Computed values

## Ta4MoS10 [No. 8], sheet, 2-layer-thick film
DFT-r2SCAN results
electron work function: 6.0 eV

## cadmium stannate, (010) film, roughly 10 Å in thickness, outermost Cd sites occupied by Mg
DFT-HSE06 results
calculated lowest direct band-gap energy E_dir: 2.834 eV

## TaNbRu2 [P4/mmm], under -0.8% of biaxial strain in the (001) plane
DFT-PBEsol results
DOS near E_F (about ±0.4 eV): 0.816 states/eV per atom

## Mg2Cd2Zn2SO5 [Cm]
SevenNet-l3i5 (machine-learned potential) results
volume: 15 Å3/atom

## InGaAlP3 [No. 156]
LAK results
calculated largest gap near E_F: 1.857 eV
calculated E_gap (HOMO-LUMO): 1.857 eV

## Cs3RbBr2I2 [No. 107]
DFT-PBEsol results
ΔE_f: -1.8 eV per atom

## GeSnO4 [No. 65], (010) surface, 13.3-Å-thick slab
TPSS results
electron affinity (EA): 6.2 eV

## InGaAl2N4 [P3m1], (11-20) surface, 4.9 Å film
AM05 results
calculated lowest direct band-gap energy E_dir: 1.042 eV

## cesium hexachlorostannate [No. 225], V_Cl[0], cell size N_atoms = 36
DFT-PBEsol results
remark: doubtful: the moment doesn't fit the electron count, so bands are partly filled on this k-mesh
total magnetization of the cell: 0.750 μB
largest single-site spin moment (m_max): 0.265 μB

## Pt6Ge2Si [No. 174]
DFT-PBE results
calculated band gap: 0.0 eV

## rhodium, (111) film, roughly 11 Å in thickness, outermost Rh sites occupied by Pt
DFT-PBE results
DOS near E_F (about ±0.2 eV): 1.316 states/eV per atom

## monoclinic hafnium oxide, (001) surface, 5.2-Å-thick slab
HSE06@PBE results
electron affinity (EA): 2.3 eV
experimental value: HfO2 (phase not stated): electron affinity = 2.7 eV

## TiSi2TaC4 [No. 156], Al_Si (site 1 of 2), 12.5% Al doping
DFT-PBE results
remark: doubtful
DOS near E_F (about ±0.4 eV): 0.221 states/eV per atom

## SnSiS2Se2 [No. 6], V_S[0] (next to 1 Si and 2 Sn), supercell size: 24 atoms, reference: pure elements
PBE+D3 results
defect formation enthalpy ΔH_f: 1.4 eV

## Rb2ClBr [No. 123], (110) surface, 14.5-Å-thick slab
DFT-r2SCAN results
calculated lowest direct band-gap energy E_dir: 4.656 eV

## InCu3O2 [No. 166], Ni_Cu, 1 in every 12 substituted
DFT-PBEsol results
ΔE_sub: 0.1 eV